1. Cd4MgSe5 in I-4, selenium-on-cadmium antisite: r2SCAN+rVV10 with HSE06 band edges zero-phonon line for electron capture in charge state +1 1.33 eV, d_FC (electron capture, initial charge state +1) 0.59 eV, average phonon energy ⟨ħω⟩ for electron trapping at a defect of charge +1 20 meV, classical barrier for nonradiative electron capture in the +1 charge state 0.24 eV, peak emission energy E_em for electron capture at charge +1 (if radiative) 0.75 eV, luminescence band width at room temperature for capture of an electron by the defect with charge +1 0.42 eV
2. uranyl dichloride in Pnma, hydrogen at an interstitial site: r2SCAN with HSE06 band edges zero-phonon line for electron capture in charge state +1 1.80 eV, d_FC (electron capture, initial charge state +1) 0.58 eV, average phonon energy ⟨ħω⟩ for electron trapping at a defect of charge +1 51 meV, lower bound on the electron–phonon coupling strength (Huang–Rhys S) for electron capture at defect charge +1 11.4, classical barrier for nonradiative electron capture in the +1 charge state 0.64 eV, peak emission energy E_em for electron capture at charge +1 (if radiative) 1.22 eV